Fe on W's site beside O on Se's site in free-standing monolayer 2H-WSe2 was studied in r²SCAN+rVV10 (remark: not checked against measurements), where its binding energy (positive if they attract) (between neutral defects) equals 0.16 eV.
Within HSE06 hybrid DFT, a defect pair of O-site C and O-site S (C_{O}–S_{O}) in monoclinic HfO₂ in P2₁/c (charge -1, spin 1/2, on the O site with 4 Hf at a mean 2.20 Å and the O site with 3 Hf at a mean 2.08 Å, about C1 symmetry, nucleus: Hf with 5 O at 2.04 to 2.35 Å, 1 C at 2.17 Å and 1 S at 2.54 Å, 2.17 Å from the atom with the most spin) (remark: this charge is never the stable one) is found to have a net spin on the atom (in its Voronoi cell) of 0.021 electrons, a net p spin on the atom (in its PAW sphere) of 0.001 electrons and a net d spin on the atom (in its PAW sphere) of 0.019 electrons.
regular Hf–O bond, near-interface, HfO₂ on Ge(001) (1.8 Å into the amorphous HfO2 from interface 1, the upper (001) face of Ge against HfO2, total charge 0, reaction: Hf-O + H2 → Hf-H + H-O) was studied in RPBE (remark: one path at one site in one model; an end point may not be fully relaxed; not checked against measurements), where its reaction energy (final less initial state) equals 0.93 eV.
heavily doped GaSb (F-43m) with 1.56% substitution of Sb by Ge ([Ge] = 2.7×10²⁰ cm⁻³) (r2SCAN+rVV10-optimized lattice of the undoped material, ordered uncharged dopants) was studied in r2SCAN meta-GGA (remark: not checked against measurements), where its change from spin-orbit coupling in the Fermi level's depth in the band (undoped host with as many holes in rigid bands) equals 0.139 eV.
Within r2SCAN meta-GGA, Zn on Ga's site next to a vacancy of As in zinc-blende GaAs in F-43m (charge +2) (remark: such values missed their lab check; one k-point can split like atoms by about 0.3 eV) is found to have an initial-state As 3d binding-energy shift from the perfect crystal (mean over 3 atoms 3.0 Å from the defect's centre) of 0.17 eV, an initial-state As 3d binding-energy shift from the perfect crystal (mean over 2 atoms 4.3 Å from the defect's centre) of 0.58 eV and an initial-state As 3d binding-energy shift from the perfect crystal (mean over 3 atoms 5.3 Å from the defect's centre) of 0.63 eV.
Sc in place of one Ru atom 0.8 Å below the stepped Ru(10-15) surface was studied in RPBE on rescaled rev-vdW-DF2 geometries (remark: the same calculation in rev-vdW-DF2 missed its lab check on pure metals), where its substitution energy (Sc taken from solid Sc, Ru returned to solid Ru) equals -1.67 eV and its segregation energy (from the like site 3.9 Å deep, negative if this site is favored) equals -1.22 eV.
Ge-site Au (Au_{Ge}) in alpha-quartz GeO₂ was studied in HSE06 hybrid DFT, where its distance from the Au atom to its nearest neighbour, O (charge 0) equals 1.93 Å, its displacement of the Au atom from the lattice site (charge 0) equals 0.17 Å, its distance from the Au atom to its nearest neighbour, O (charge -1) equals 1.97 Å, its displacement of the Au atom from the lattice site (charge -1) equals 0.10 Å, its distance from the Au atom to its nearest neighbour, O (charge -2) equals 1.98 Å and its displacement of the Au atom from the lattice site (charge -2) equals 0.95 Å.
gaseous AlMe2(CH2SiMe3) (name: dimethyl(trimethylsilylmethyl)aluminium) was studied in G0W0@ωB97X-D3(BJ)//ωB97X-D3(BJ) (remark: not checked against measurements), where its binding energy of occupied level 8 (counted from the highest, with levels of like energy grouped) equals 14.1 eV, its binding energy of occupied level 9 (counted from the highest, with levels of like energy grouped) equals 14.5 eV, its binding energy of occupied level 10 (counted from the highest, with levels of like energy grouped) equals 14.7 eV, its binding energy of occupied level 11 (counted from the highest, with levels of like energy grouped) equals 15.5 eV, its binding energy of occupied level 12 (counted from the highest, with levels of like energy grouped) equals 21.0 eV and its binding energy of occupied level 13 (counted from the highest, with levels of like energy grouped) equals 21.8 eV.
Within PBEsol with spin–orbit coupling + Landauer transport, nitrogen at the symmetric [1̄11] tilt boundary Σ7 (321) of fcc iridium (interstitial solute, areal density 3.62 nm⁻²) (remark: the same calculation in r2SCAN missed its lab check on pure metals' clean boundaries; may not be converged) is found to have a specific resistance added to the clean boundary's of -0.040 fΩ m², a specific resistance of 0.703 fΩ m², a mean electron reflection probability of 57.3 % and a Landauer conductance per area of 0.8155 ×10¹⁵ S/m².
Cl on O's site in amorphous In-Ga oxide (In:Ga = 3:1) (Fermi level at the conduction band minimum, against ½Cl2 and ½O2) was studied in DD-PBE0 (remark: a learned potential made the glass; not checked against measurements; some sites trap no further electrons), where its standard deviation over sites of the formation energy (charge +1) equals 0.31 eV.
interstitial H in amorphous In-Ga-Sn-Zn oxide (In:Ga:Sn:Zn = 2:1:1:2) was studied in r2SCAN meta-GGA (remark: a learned potential made the glass; not checked against measurements; in r2SCAN it would probably ionise first at some sites), where its standard deviation over sites of the lowest single-hop barrier (charge -1, H moves among the metals) equals 0.29 eV.
Within r2SCAN meta-GGA, an O atom (bonded to 3 In at 2.03 to 2.11 Å) in a-InGaZnO (In:Ga:Zn = 3:2:1) (melt-quench model no. 8, without defects) (remark: such values missed their lab check; a learned potential made the glass) is found to have a quadrupole coupling C_Q of ¹⁷O of 6.18 MHz and a field-gradient asymmetry η of 0.36.
SiH₃Cl* → SiH₂Cl* + H* on O-precovered, Si-terminated tetragonal WSi₂(112) (12.9 O/nm²) (A = 1.24 nm²) was studied in harmonic transition-state theory on RPBE//rev-vdW-DF2 (remark: the surface itself rearranges; may include a further rebuilding of the surface), where its log10 of the backward rate constant in s⁻¹ (300 °C, per site at unit coverages) equals 0.2 and its log10 of the reaction probability per collision from the gas (300 °C, if the layer doesn't block it) equals -18.2.
one N atom on free-standing graphene with a divacancy whose 4 rim atoms each carry one H (at a site where it displaces an atom of the sheet) was studied in r²SCAN+rVV10 (remark: bonds of the sheet break open), where its distance from the sheet's mid-plane equals 0.48 Å, its lateral distance from the defect's centre equals 0.86 Å, its shortest distance from the guest N to the sheet's H equals 1.02 Å and its shortest distance from the guest N to the sheet's C equals 1.42 Å.
Within r²SCAN+rVV10, interstitial N at the coincidence interface of B20 CoSi(001) with two sheets of graphene (one solute in every 0.77 nm², 4:15 surface cells coincident, 15° twist, graphene lattice strained by 0.8% and -3%) (remark: not checked against measurements; an idealized interface, with no sites tried inside the graphene; r2SCAN probably overstates its magnetism; may not be fully relaxed; the host has moments that may be an artifact; the interface was relaxed in a higher electronic state) is found to have a free-surface segregation energy from an interstitial site in bulk CoSi (negative if bound) (solute on the graphene fracture surface) of 1.59 eV.
Within r²SCAN+rVV10, the Sb_n cluster (n = 6) on silylated α-cristobalite SiO₂(101) (OSiMe3 coverage 2.4 nm⁻², OH coverage 2.4 nm⁻²) (most stable isomer lying flat on the surface) (remark: the flat form isn't level) is found to have a shortest Sb-Sb distance within the cluster of 2.66 Å, a shortest distance to a surface H atom of 3.24 Å, a net Bader charge on the cluster of 0.08 e, a net Hirshfeld spin moment on the cluster of 0.0 μB and an adhesion energy against the free cluster frozen in this shape (positive if bound) of 0.56 eV.
Within HISS, vanadium (V, which isn't a vacancy) on Al's site in α-Al2O3 in R-3c (net spin 0 μB at charge +2 and 1 μB at charge +1) (remark: such values missed their lab check) is found to have an emission width at 0 K (electron capture at charge +2) of 0.82 eV.
A Ga atom (bonded to 4 O; 3.88 Å from the defect) at interstitial H (charge -1; as a hydroxyl; nearest metals Ga at 2.4 Å, Zn at 2.6 Å, Zn at 2.7 Å, Zn at 3.1 Å and Ga at 3.2 Å) in amorphous Ga-Zn oxide (Ga:Zn = 2:1) was studied in LAK on r²SCAN geometries (remark: such values missed their lab check; a learned potential made the glass; metals trap two of the electrons), where its quadrupole coupling C_Q of ⁷¹Ga equals -7.2 MHz.
Within RPBE ΔSCF on r²SCAN+rVV10 geometries, a C atom (bonded to H, 2 C and Ru, and to Ti of the surface) of intact adsorbed RuCp2 on bare, unpassivated (001) surface of the C54 polymorph of TiSi₂ (surface coverage 0.64 nm⁻²) (remark: its lab check passed, but had no case like this; the thin slab distorts; the surface is metastable, as it has a lower form; partly dissociated, with a bond stretched by over 18%; a bond of the surface opens) is found to have a core-level C 1s binding energy (from the Fermi level, calibrated to one measured line) of 284.41 eV.
Within r²SCAN+rVV10, a freestanding (001)-oriented monoclinic Hf₀.₅Zr₀.₅O₂ (P21/c) thin film with a thickness of 6 cation layers (Hf and Zr in alternate planes, 2×1 cell, bare, doped with 1 Ge for Hf per 53 Å² cell, dopants in the second cation layer at the face with the lower vacuum level before doping) (remark: this method missed its lab check) is found to have a segregation energy from the film's middle (negative if favorable) of -0.086 eV per Ge.
Within RPBE on r²SCAN geometries, an additional palladium atom in the amorphous Ni₅₀Ta₅₀ matrix (initially placed in the largest voids and relaxed, averaged over sites) (remark: the same calculation in r2SCAN missed its lab check; a learned potential made the glass; single hops understate the barrier to diffusion) is found to have a barrier of the easiest single hop of 1.58 eV.
gaseous IrCp(CO)(PH3) (name: carbonyl(cyclopentadienyl)(phosphine)iridium) was studied in G0W0@ωB97X-D3(BJ)//ωB97X-D3(BJ) (remark: not checked against measurements), where its binding energy of occupied level 1 (counted from the highest, with levels of like energy grouped) equals 6.9 eV, its binding energy of occupied level 2 (counted from the highest, with levels of like energy grouped) equals 7.7 eV, its binding energy of occupied level 3 (counted from the highest, with levels of like energy grouped) equals 8.5 eV, its binding energy of occupied level 4 (counted from the highest, with levels of like energy grouped) equals 9.4 eV, its binding energy of occupied level 5 (counted from the highest, with levels of like energy grouped) equals 9.6 eV and its binding energy of occupied level 6 (counted from the highest, with levels of like energy grouped) equals 10.3 eV.
Within HSE06 hybrid DFT, a Ge vacancy near the interface of SiO2 on Ge(001) (3.4 Å into the Ge from interface 1, at a site bonded to 4 Ge) (remark: one site in one model; not converged with the cell's size; this method missed its lab check) is found to have a vertical level above valence band of Ge (charge -1 to -2) of 0.40 eV, a relaxation energy after the vertical transition (charge -1 to -2) of 0.22 eV, a vertical level above valence band of Ge (charge -2 to -1) of 0.04 eV, a relaxation energy after the vertical transition (charge -2 to -1) of 0.14 eV and a mass-weighted displacement ΔQ between the charge states (-1/-2) of 5.8 amu^½ Å.
The band of the Ga-O stretch of OH2 bonded to Ga (mixed with the torsion of OH bonded to Ga; 4 modes per cell) on GaN(0001) with OH and H₂O coadsorbed in a 3:1 ratio and occupying all top-layer Ga sites (simulation cell of 1.0 nm²) was studied in rev-vdW-DF2 (remark: the slab has an unscreened polarization field), where its mean length of the stretching bonds equals 1.960 Å.